Simulation summary

ordered In<sub>0.5</sub>GaAl<sub>0.5</sub>O<sub>3</sub> (Cm) (+2% biaxial strain in the (010) plane) was studied in PBE, where its atomic volume equals 12.0 Å^3/atom. Within SevenNet-0 (machine-learned potential), In4AlAs5 (I-4) (remark: without LO-TO splitting) is found to have a highest phonon wavenumber at q = 0 (without LO–TO splitting) of 286 1/cm.